Simulation summary

bare Pt(111), one impact of a neutral 6.8 eV Xe atom, incident at 45° from the normal, on a line that passes 0.44 Å from Pt at the top and 1.89 Å from Pt at the top, slab at 0 K by r2SCAN molecular dynamics (remark: one trajectory, not a mean) => d_max(Xe) below the top atom of the target (negative above it) -1.82 angstrom, closest approach d_min of the incident particle to any Pt atom 2.21 angstrom, max. recoil KE of any Pt slab atom 1.46 eV